Relaxed structures from a DFT study of these cases:
- a bilayer of GaSe-type GaInS2 (S-Ga-In-S from the bottom) on GaSe-type GaInS2 (S-In-Ga-S from the bottom) in AbbA BccB stacking; sites lettered from the bottom, anions in capitals
- a bilayer of GaSe-type GaInS2 (S-Ga-In-S from the bottom) on GaSe-type GaInS2 (S-In-Ga-S from the bottom) midway between AbbA BccB and AbbA CaaC stacking; sites lettered from the bottom, anions in capitals
- a bilayer of GaSe-type GaInS2 (S-Ga-In-S from the bottom) on GaSe-type GaInS2 (S-In-Ga-S from the bottom) in AbbA AbbA stacking; sites lettered from the bottom, anions in capitals
- a bilayer of GaSe-type GaInS2 (S-Ga-In-S from the bottom) on GaSe-type GaInS2 (S-In-Ga-S from the bottom) sliding from AbbA BccB to AbbA CaaC stacking; sites lettered from the bottom, anions in capitals
- a bilayer of GaSe-type GaInS2 (S-Ga-In-S from the bottom) on GaSe-type GaInS2 (S-In-Ga-S from the bottom) with its upper layer shifted 1/6 of the cell's long diagonal from AbbA AbbA stacking; sites lettered from the bottom, anions in capitals
- a bilayer of GaSe-type GaInS2 (S-Ga-In-S from the bottom) on GaSe-type GaInS2 (S-In-Ga-S from the bottom) with its upper layer shifted 5/12 of the cell's long diagonal from AbbA AbbA stacking; sites lettered from the bottom, anions in capitals

They can include metastable forms, forms that only their symmetry keeps from distorting, and reference structures, such as a clean host or a free molecule. Many lattices were held, and may come from another functional.

A free-standing sheet (2 Ga, 2 In and 4 S atoms), relaxed in r2SCAN+rVV10:
8
Lattice="3.2124 -1.8547 0 3.2124 1.8547 0 0 0 28" pbc="T T F"
S 0 0 7.176
In 2.142 0 8.44
Ga 2.142 0 11.059
S 0 0 12.082
S 0 0 15.918
Ga 2.142 0 16.941
In 2.142 0 19.56
S 0 0 20.824

A free-standing sheet (2 Ga, 2 In and 4 S atoms), relaxed in r2SCAN+rVV10 with the layers' lateral shift held:
8
Lattice="3.2124 -1.8547 0 3.2124 1.8547 0 0 0 28" pbc="T T F"
S 0.016 0 7.328
In 2.158 0 8.592
Ga 2.128 0 11.211
S 6.407 0 12.233
S 1.089 0 15.766
Ga 3.226 0 16.789
In 3.197 0 19.408
S 1.055 0 20.672

A free-standing sheet (2 Ga, 2 In and 4 S atoms), relaxed in r2SCAN+rVV10:
8
Lattice="3.2124 -1.8547 0 3.2124 1.8547 0 0 0 28" pbc="T T F"
S 0 0 7.533
In 2.142 0 8.797
Ga 2.142 0 11.416
S 0 0 12.437
S 2.142 0 15.563
Ga 4.283 0 16.584
In 4.283 0 19.203
S 2.142 0 20.467

A free-standing sheet (2 Ga, 2 In and 4 S atoms), relaxed in r2SCAN+rVV10 with the layers' lateral shift held:
8
Lattice="3.2124 -1.8547 0 3.2124 1.8547 0 0 0 28" pbc="T T F"
S 6.415 0 7.498
In 2.132 0 8.762
Ga 2.152 0 11.381
S 0.01 0 12.402
S 2.669 0 15.598
Ga 4.815 0 16.619
In 4.824 0 19.238
S 2.683 0 20.502

A free-standing sheet (2 Ga, 2 In and 4 S atoms), relaxed in r2SCAN+rVV10 with the layers' lateral shift held:
8
Lattice="3.2124 -1.8547 0 3.2124 1.8547 0 0 0 28" pbc="T T F"
S 6.423 0 7.469
In 2.139 0 8.733
Ga 2.145 0 11.352
S 0.001 0 12.373
S 3.214 0 15.627
Ga 5.358 0 16.648
In 5.352 0 19.267
S 3.21 0 20.531

A free-standing sheet (1 Ga, 1 In and 2 S atoms), relaxed in r2SCAN+rVV10:
4
Lattice="3.19 -1.8547 0 3.19 1.8547 0 0 0 19" pbc="T T F"
S 0 0 7.041
Ga 2.13 0 8.07
In 2.128 0 10.688
S 6.375 0 11.96

A free-standing sheet (1 Ga, 1 In and 2 S atoms), relaxed in r2SCAN+rVV10:
4
Lattice="3.2349 -1.8547 0 3.2349 1.8547 0 0 0 19" pbc="T T F"
S 0.001 0 7.053
Ga 2.154 0 8.07
In 2.154 0 10.689
S 0.004 0 11.946

A free-standing sheet (2 Ga, 2 In and 4 S atoms), relaxed in rev-vdW-DF2:
8
Lattice="3.2338 -1.867 0 3.2338 1.867 0 0 0 28" pbc="T T F"
S 0 0 7.174
In 2.156 0 8.453
Ga 2.156 0 11.086
S 0 0 12.128
S 0 0 15.872
Ga 2.156 0 16.914
In 2.156 0 19.547
S 0 0 20.826

A free-standing sheet (2 Ga, 2 In and 4 S atoms), relaxed in rev-vdW-DF2 with the layers' lateral shift held:
8
Lattice="3.2338 -1.867 0 3.2338 1.867 0 0 0 28" pbc="T T F"
S 0.019 0 7.319
In 2.174 0 8.598
Ga 2.139 0 11.231
S 6.447 0 12.273
S 1.098 0 15.727
Ga 3.248 0 16.769
In 3.217 0 19.402
S 1.061 0 20.681

A free-standing sheet (2 Ga, 2 In and 4 S atoms), relaxed in rev-vdW-DF2:
8
Lattice="3.2338 -1.867 0 3.2338 1.867 0 0 0 28" pbc="T T F"
S 0 0 7.521
In 2.156 0 8.8
Ga 2.156 0 11.434
S 0 0 12.475
S 2.156 0 15.526
Ga 4.312 0 16.566
In 4.312 0 19.2
S 2.156 0 20.479

A free-standing sheet (2 Ga, 2 In and 4 S atoms), relaxed in rev-vdW-DF2 with the layers' lateral shift held:
8
Lattice="3.2338 -1.867 0 3.2338 1.867 0 0 0 28" pbc="T T F"
S 6.458 0 7.481
In 2.146 0 8.76
Ga 2.166 0 11.394
S 0.01 0 12.435
S 2.686 0 15.565
Ga 4.847 0 16.606
In 4.857 0 19.24
S 2.701 0 20.519

A free-standing sheet (2 Ga, 2 In and 4 S atoms), relaxed in rev-vdW-DF2 with the layers' lateral shift held:
8
Lattice="3.2338 -1.867 0 3.2338 1.867 0 0 0 28" pbc="T T F"
S 6.465 0 7.456
In 2.153 0 8.735
Ga 2.16 0 11.369
S 0.001 0 12.41
S 3.235 0 15.59
Ga 5.394 0 16.631
In 5.387 0 19.265
S 3.231 0 20.544

A free-standing sheet (1 Ga, 1 In and 2 S atoms), relaxed in rev-vdW-DF2:
4
Lattice="3.2111 -1.867 0 3.2111 1.867 0 0 0 19" pbc="T T F"
S 6.42 0 7.018
Ga 2.142 0 8.064
In 2.144 0 10.697
S 6.42 0 11.983

A free-standing sheet (1 Ga, 1 In and 2 S atoms), relaxed in rev-vdW-DF2:
4
Lattice="3.2564 -1.867 0 3.2564 1.867 0 0 0 19" pbc="T T F"
S 0.002 0 7.03
Ga 2.17 0 8.064
In 2.167 0 10.698
S 0.003 0 11.969

A free-standing sheet (2 Ga, 2 In and 4 S atoms), relaxed in optB86b-vdW:
8
Lattice="3.2249 -1.8619 0 3.2249 1.8619 0 0 0 28" pbc="T T F"
S 0 0 7.176
In 2.15 0 8.46
Ga 2.15 0 11.088
S 0 0 12.133
S 0 0 15.867
Ga 2.15 0 16.912
In 2.15 0 19.54
S 0 0 20.824

A free-standing sheet (2 Ga, 2 In and 4 S atoms), relaxed in optB86b-vdW with the layers' lateral shift held:
8
Lattice="3.2249 -1.8619 0 3.2249 1.8619 0 0 0 28" pbc="T T F"
S 0.02 0 7.319
In 2.169 0 8.603
Ga 2.133 0 11.232
S 6.428 0 12.276
S 1.096 0 15.724
Ga 3.24 0 16.768
In 3.207 0 19.397
S 1.057 0 20.681

A free-standing sheet (2 Ga, 2 In and 4 S atoms), relaxed in optB86b-vdW:
8
Lattice="3.2249 -1.8619 0 3.2249 1.8619 0 0 0 28" pbc="T T F"
S 0 0 7.519
In 2.15 0 8.803
Ga 2.15 0 11.432
S 0 0 12.475
S 2.15 0 15.525
Ga 4.3 0 16.568
In 4.3 0 19.197
S 2.15 0 20.481

A free-standing sheet (2 Ga, 2 In and 4 S atoms), relaxed in optB86b-vdW with the layers' lateral shift held:
8
Lattice="3.2249 -1.8619 0 3.2249 1.8619 0 0 0 28" pbc="T T F"
S 6.439 0 7.479
In 2.139 0 8.763
Ga 2.161 0 11.392
S 0.011 0 12.436
S 2.678 0 15.564
Ga 4.833 0 16.607
In 4.844 0 19.237
S 2.694 0 20.521

A free-standing sheet (2 Ga, 2 In and 4 S atoms), relaxed in optB86b-vdW with the layers' lateral shift held:
8
Lattice="3.2249 -1.8619 0 3.2249 1.8619 0 0 0 28" pbc="T T F"
S 6.447 0 7.454
In 2.147 0 8.738
Ga 2.154 0 11.367
S 0.001 0 12.41
S 3.226 0 15.59
Ga 5.379 0 16.633
In 5.372 0 19.262
S 3.222 0 20.546

A free-standing sheet (1 Ga, 1 In and 2 S atoms), relaxed in optB86b-vdW:
4
Lattice="3.2023 -1.8619 0 3.2023 1.8619 0 0 0 19" pbc="T T F"
S 6.402 0 7.016
Ga 2.136 0 8.066
In 2.139 0 10.693
S 6.402 0 11.985

A free-standing sheet (1 Ga, 1 In and 2 S atoms), relaxed in optB86b-vdW:
4
Lattice="3.2475 -1.8619 0 3.2475 1.8619 0 0 0 19" pbc="T T F"
S 0.002 0 7.028
Ga 2.164 0 8.066
In 2.161 0 10.695
S 0.003 0 11.971

A free-standing sheet (2 Ga, 2 In and 4 S atoms), relaxed in LDA:
8
Lattice="3.17 -1.8302 0 3.17 1.8302 0 0 0 27" pbc="T T F"
S 0 0 6.752
In 2.113 0 8.023
Ga 2.113 0 10.604
S 0 0 11.634
S 0 0 15.366
Ga 2.113 0 16.396
In 2.113 0 18.977
S 0 0 20.248

A free-standing sheet (2 Ga, 2 In and 4 S atoms), relaxed in LDA with the layers' lateral shift held:
8
Lattice="3.17 -1.8302 0 3.17 1.8302 0 0 0 27" pbc="T T F"
S 0.013 0 6.912
In 2.126 0 8.183
Ga 2.102 0 10.765
S 6.326 0 11.794
S 1.07 0 15.206
Ga 3.179 0 16.235
In 3.159 0 18.817
S 1.045 0 20.088

A free-standing sheet (2 Ga, 2 In and 4 S atoms), relaxed in LDA:
8
Lattice="3.17 -1.8302 0 3.17 1.8302 0 0 0 27" pbc="T T F"
S 0 0 7.156
In 2.113 0 8.427
Ga 2.113 0 11.009
S 0 0 12.038
S 2.113 0 14.962
Ga 4.227 0 15.991
In 4.227 0 18.573
S 2.113 0 19.844

A free-standing sheet (2 Ga, 2 In and 4 S atoms), relaxed in LDA with the layers' lateral shift held:
8
Lattice="3.17 -1.8302 0 3.17 1.8302 0 0 0 27" pbc="T T F"
S 6.33 0 7.112
In 2.104 0 8.383
Ga 2.123 0 10.965
S 0.01 0 11.994
S 2.634 0 15.006
Ga 4.751 0 16.035
In 4.76 0 18.617
S 2.647 0 19.888

A free-standing sheet (2 Ga, 2 In and 4 S atoms), relaxed in LDA with the layers' lateral shift held:
8
Lattice="3.17 -1.8302 0 3.17 1.8302 0 0 0 27" pbc="T T F"
S 6.337 0 7.081
In 2.11 0 8.351
Ga 2.118 0 10.933
S 0.002 0 11.963
S 3.172 0 15.037
Ga 5.288 0 16.067
In 5.28 0 18.649
S 3.167 0 19.919

A free-standing sheet (1 Ga, 1 In and 2 S atoms), relaxed in LDA:
4
Lattice="3.1478 -1.8302 0 3.1478 1.8302 0 0 0 19" pbc="T T F"
S 6.293 0 7.054
Ga 2.1 0 8.088
In 2.102 0 10.669
S 6.293 0 11.947

A free-standing sheet (1 Ga, 1 In and 2 S atoms), relaxed in LDA:
4
Lattice="3.1922 -1.8302 0 3.1922 1.8302 0 0 0 19" pbc="T T F"
S 0.002 0 7.067
Ga 2.127 0 8.088
In 2.125 0 10.67
S 0.003 0 11.932

A free-standing sheet (2 Ga, 2 In and 4 S atoms), relaxed in r2SCAN+rVV10 with the layers' lateral shift held:
8
Lattice="3.2124 -1.8547 0 3.2124 1.8547 0 0 0 28" pbc="T T F"
S 3.212 1.836 7.41
In 2.141 -0.019 8.675
Ga 2.143 0.016 11.293
S 3.212 -1.834 12.315
S 3.212 0.443 15.685
Ga 5.355 0.448 16.707
In 5.354 0.482 19.325
S 3.212 0.482 20.59
